Simulation summary

Zr2O(001) (space group P42/mnm, no. 136) (4.9-Å-thick slab) was studied in r2SCAN, where its surface energy equals 1.80 J/m².